DFT results

Task: estimate the r2SCAN+SOC result for tetragonal GaGe₂Sb (I4̄2d, No. 122).
Answer: DOS within ~0.2 eV of E_F 0.011 states/eV per atom

Task: estimate the DFT (r2SCAN) result for hexagonal AuZn₅ (P6̄2m, No. 189) (ε_biax = -0.5% in the (0001) plane).
Answer: DOS within ~0.2 eV of E_F 0.166 states/eV per atom, elastic strain energy 0.512 meV per atom and average of the two in-plane principal stresses (tension taken as positive) -0.989 GPa

Task: estimate the r2SCAN+rVV10 result for tetragonal Rh₂NiCu₄ (I4/mmm, No. 139) (lattice parameters set to Rh₂NiZn₄ values).
Answer: DOS within ~0.2 eV of E_F 0.921 states/eV per atom, electron spin polarization in an energy window around E_F -42.29 % and maximum local spin moment 0.802 μB

Q: What does DFT (PBEsol) give for tetragonal Hf₂GaBi₃ (P4̄m2, No. 115) (at a pressure of 3 GPa)?
A: The DOS within ~0.2 eV of E_F is 0.436 states/eV per atom.

Q: What does mBEEF give for monoclinic Sr₂ZnSi₃ (Cm, No. 8) (lattice parameters set to Sr₂ZnAl₃ values) (remark: doubtful: a control may not isolate what it is meant to, or may not be quite as described)?
A: The DOS within ~0.2 eV of E_F is 0.393 states/eV per atom.

Task: estimate the r2SCAN+D3(BJ) result for tetragonal YMnSi (P4/nmm, No. 129) (lattice parameters set to LaMnSi values).
Answer: DOS within ~0.2 eV of E_F 0.531 states/eV per atom, electron spin polarization in an energy window around E_F -72.47 % and maximum local spin moment 2.604 μB

Task: estimate the WC result for WNb2Al (P4/mmm).
Answer: DOS within ~0.2 eV of E_F 0.739 states/eV per atom and average Fermi velocity 3.103 10⁵ m/s

Q: What does r2SCAN+SOC give for rhombohedral Lu₂N (R3̄m, No. 166)?
A: The DOS within ~0.2 eV of E_F is 0.580 states/eV per atom and the average Fermi velocity is 3.802 10⁵ m/s.

Q: What does hybrid DFT (HSE06) give for cubic Pt₆Al₂B (Fm3̄m, No. 225) (lattice parameters set to Rh₆Al₂B values)?
A: The DOS within ~0.2 eV of E_F is 0.315 states/eV per atom.

Q: What does DFT (PBEsol) give for tetragonal LaPdInGa₂ (I4̄m2, No. 119) (lattice parameters set to LaPdHgGa₂ values)?
A: The DOS within ~0.2 eV of E_F is 0.401 states/eV per atom.

Q: What does DFT (PBEsol) give for Au5Cu (P-3m1)?
A: The DOS within ~0.2 eV of E_F is 0.291 states/eV per atom, the unscreened plasma energy averaged over polarisation directions is 8.528 eV, the in-plane Drude plasma frequency is 8.814 eV, the intraband plasma energy for polarisation parallel to the c axis is 7.924 eV, the ρ_0λ averaged over transport directions is 8.421 10⁻¹⁶ Ω m² and the basal-plane ρλ is 7.892 10⁻¹⁶ Ω m².

Task: estimate the r2SCAN+rVV10 result for tetragonal FePt₂Rh (I4̄m2, No. 119) (at a pressure of 4 GPa).
Answer: DOS within ~0.2 eV of E_F 0.970 states/eV per atom, average Fermi velocity 2.935 10⁵ m/s, electron spin polarization in an energy window around E_F 1.79 % and maximum local spin moment 3.388 μB

Task: estimate the DFT (PBEsol) result for orthorhombic Al₂B₃As₃Sb₂ (Imm2, No. 44) (at a pressure of 16 GPa).
Answer: DOS within ~0.2 eV of E_F 0.230 states/eV per atom

Q: What does DFT (r2SCAN) give for Nb2CoIr3 (R-3m)?
A: The DOS within ~0.2 eV of E_F is 1.121 states/eV per atom, the electron spin polarization in an energy window around E_F is -10.72 % and the maximum local spin moment is 1.725 μB.

Task: estimate the rMS-RPBEl result for hexagonal vanadium ditelluride (P6₃mc, No. 186).
Answer: DOS within ~0.2 eV of E_F 0.658 states/eV per atom, electron spin polarization in an energy window around E_F 70.07 % and maximum local spin moment 1.588 μB

Task: estimate the SOGGA result for hcp cadmium metal (at a pressure of 6 GPa) (remark: doubtful: the k-mesh, or the interpolation on it, may be too coarse).
Answer: DOS within ~0.2 eV of E_F 0.268 states/eV per atom, average Fermi velocity 11.60 10⁵ m/s, unscreened plasma energy averaged over polarisation directions 8.287 eV, in-plane Drude plasma frequency 7.128 eV, intraband plasma energy for polarisation parallel to the c axis 10.22 eV and ρ_0λ averaged over transport directions 10.27 10⁻¹⁶ Ω m²